DFT results

Crystal	Functional	Remark	Site-to-site spread (1σ) in the +2/0 transition level for sites at the top of the valence band [eV]	σ[ε(+2/0) − Ev] across sites at the VBM [eV]
self-trapped holes (a peroxide at charge +2) in amorphous In-Zn oxide (In:Zn = 5:1)	HSE	a learned potential made the glass; not checked against measurements, and a related check on crystals missed	0.26	0.28